Calculated properties

cubic MgPb2TeO6, ε_biax = +1.5% in the (001) plane by DFT (r2SCAN) → calculated density 8.488 g/cm³, mean nearest-neighbour distance 2.116 Å, shortest Te nearest-neighbour distance 1.913 Å, largest Te–ligand distance in the first coordination shell 1.933 Å, (001) out-of-plane strain -1.195 %
A-type scandium sesquioxide by DFT (PBE) → calculated density 4.084 g/cm³, mean nearest-neighbour distance 2.111 Å, unit-cell parameter a 3.381 Å, lattice constant c 5.664 Å, ⟨dNN⟩ (Sc site, 7-fold coordination) 2.228 Å [experiment: Sc2O3 (cubic, Ia-3): density 3860 kg/m³]
Pb2CoReO6 (I4/m) by DFT (PBE) → calculated density 9.791 g/cm³, mean nearest-neighbour distance 2.085 Å, unit-cell parameter a 5.556 Å, lattice constant c 8.303 Å, ⟨dNN⟩ (Pb site, 12-fold coordination) 2.840 Å
TiSi2GeO8 (P-1) by DFT (r2SCAN) → calculated density 4.784 g/cm³, mean nearest-neighbour distance 1.792 Å, unit-cell parameter a 4.355 Å, cell length b 5.145 Å, lattice constant c 5.154 Å, ⟨dNN⟩ (Ti site, 6-fold coordination) 1.938 Å
ZnAsS (Pnma) by DFT (r2SCAN) → calculated density 4.217 g/cm³, mean nearest-neighbour distance 2.322 Å, unit-cell parameter a 12.35 Å, cell length b 3.682 Å, lattice constant c 5.970 Å, ⟨dNN⟩ (As site, 4-fold coordination) 2.587 Å
antifluorite dilithium telluride, -4.5% strain applied along the [001] axis by DFT (PBEsol) → calculated density 3.583 g/cm³, mean nearest-neighbour distance 2.774 Å, shortest Li nearest-neighbour distance 2.774 Å, largest Li–ligand distance in the first coordination shell 2.774 Å, average transverse strain 1.228 % [experiment: unstrained Li2Te (fluorite, Fm-3m): density 3.39 g/cm³ (X-ray)]
HfZrSiGe (Pm) by DFT (PBEsol) → calculated density 8.803 g/cm³, mean nearest-neighbour distance 2.602 Å, unit-cell parameter a 5.293 Å, cell length b 3.771 Å, lattice constant c 7.474 Å, β angle of the conventional unit cell 110.5 deg
CdHgTe2 (P3m1) by DFT (PBE) → calculated density 6.490 g/cm³, mean nearest-neighbour distance 2.865 Å, unit-cell parameter a 4.679 Å, lattice constant c 7.670 Å, ⟨dNN⟩ (Hg site, 4-fold coordination) 2.875 Å
ordered Ge1.5Si1.5N4 (C2) by DFT (PBEsol) → calculated density 4.714 g/cm³, mean nearest-neighbour distance 1.763 Å, unit-cell parameter a 9.365 Å, cell length b 6.638 Å, lattice constant c 6.575 Å, β angle of the conventional unit cell 134.4 deg
RhCu2 (I4/mmm) by DFT (PBE) → calculated density 9.936 g/cm³, mean nearest-neighbour distance 2.581 Å, unit-cell parameter a 2.659 Å, lattice constant c 10.87 Å, ⟨dNN⟩ (Rh site, 12-fold coordination) 2.648 Å
Hf3SiO8 (Immm) by DFT (r2SCAN) → calculated density 8.551 g/cm³, mean nearest-neighbour distance 1.908 Å
WHfSi2 (P-6m2) by DFT (PBE) → calculated density 10.57 g/cm³, mean nearest-neighbour distance 2.619 Å, unit-cell parameter a 3.088 Å, lattice constant c 7.957 Å, ⟨dNN⟩ (Hf site, 12-fold coordination) 2.935 Å
Ga3AsSb2 (Cc), Cc order by DFT (PBEsol) → calculated density 5.494 g/cm³, mean nearest-neighbour distance 2.528 Å, unit-cell parameter a 7.308 Å, cell length b 12.67 Å, lattice constant c 7.302 Å, β angle of the conventional unit cell 109.3 deg
B2NAs (P-6m2) by rev-vdW-DF2 → calculated density 3.433 g/cm³, mean nearest-neighbour distance 1.765 Å, unit-cell parameter a 3.057 Å, lattice constant c 6.606 Å, ⟨dNN⟩ (As site, 3-fold coordination) 1.765 Å
W3TiS6Se2 (Imm2) by PBE+D3(BJ) → calculated density 7.240 g/cm³, mean nearest-neighbour distance 2.425 Å, unit-cell parameter a 3.211 Å, cell length b 24.26 Å, lattice constant c 5.592 Å, ⟨dNN⟩ (Ti site, 6-fold coordination) 2.420 Å
Si7C (P-43m), +3% strain applied along the [001] axis by DFT (PBE) → calculated density 2.428 g/cm³, mean nearest-neighbour distance 2.153 Å, shortest Si nearest-neighbour distance 2.035 Å, largest Si–ligand distance in the first coordination shell 2.353 Å, average transverse strain -0.776 %